Simulation summary

SiO2/Si3N4, Si atom (bonded to 3 N at 1.75 to 1.79 Å and 1 Si at 2.42 Å; 1.5 Å from the defect's centre; 0.5 Å into the amorphous Si3N4 from the interface) at an O vacancy (charge -1; spin moment 1 μB; 0.3 Å into the amorphous Si3N4 from the interface) in a stack
functional: PBEsol ΔSCF on HSE06 geometries
remark: atoms' shifts narrowly missed their lab check; one small model of the interface; the carrier is trapped on other atoms nearby; the frozen core made Si's shifts 12% too large in test molecules
initial-state part of the defect-induced Si 2p BE shift (same atom, with vs. without the defect): -0.61 eV
contribution of final-state screening to the silicon 2p XPS shift compared with the same atom without the defect: -0.48 eV